{"formula": "Pt3Si2", "sg": "No. 63", "case": "C in an interstitial position", "xc": "DFT-r2SCAN", "change in cell volume induced by one extra carbon atom [Å³]": 11.7, "change in total cell magnetisation on addition of one carbon atom [Bohr magnetons]": 0.00}
{"formula": "NaCl-type indium monophosphide", "case": "C in an interstitial position", "xc": "DFT-r2SCAN", "change in cell volume induced by one extra carbon atom [Å³]": 19.5, "change in total cell magnetisation on addition of one carbon atom [Bohr magnetons]": 0.00}
{"formula": "columbite-type magnesium metavanadate", "case": "C in an interstitial position", "xc": "DFT-r2SCAN", "change in cell volume induced by one extra carbon atom [Å³]": 10.1, "change in total cell magnetisation on addition of one carbon atom [Bohr magnetons]": 4}
{"formula": "BaSiO3 (barium metasilicate)", "sg": "No. 19", "case": "C in an interstitial position", "xc": "DFT-r2SCAN", "change in cell volume induced by one extra carbon atom [Å³]": 20.3, "change in total cell magnetisation on addition of one carbon atom [Bohr magnetons]": 2}
{"formula": "CoP3 (cobalt triphosphide)", "sg": "No. 204", "case": "C in an interstitial position", "xc": "DFT-r2SCAN", "change in cell volume induced by one extra carbon atom [Å³]": 7.1, "change in total cell magnetisation on addition of one carbon atom [Bohr magnetons]": 0.00}
{"formula": "Ir2Ge5", "sg": "No. 15", "case": "C in an interstitial position", "xc": "DFT-r2SCAN", "change in cell volume induced by one extra carbon atom [Å³]": 13.9, "change in total cell magnetisation on addition of one carbon atom [Bohr magnetons]": 0.00}